Simulation summary

LAK on r²SCAN geometries run on InGaZnO4 (amorphous), Ga atom (bonded to 4 O at 1.82 to 2.05 Å), defect-free, melt-quenched sample 2 (remark: such values missed their lab check; a learned potential made the glass) finished: ⁷¹Ga quadrupole coupling constant (C_Q) = 28.7 MHz